crystal	case	method	remark	closest approach of the molecule's O to any surface Ta atom [angstrom]	closest approach of the molecule's Hf to any surface O atom [angstrom]	maximum relative elongation of the molecule's Hf–O bonds on adsorption [%]	Bader charge of the adsorbate [e]
amorphous Ta2O5 with 4.7×10¹⁴ OH/cm²	methoxo(methyl)bis(methylcyclopentadienyl)hafnium adsorbed, 1.27 nm² of surface per supercell	r2SCAN+rVV10	one patch of a glass that a learned potential made; the adsorbed molecule has a nearly broken bond; the slab has a lower form	2.02	2.19	21	0.16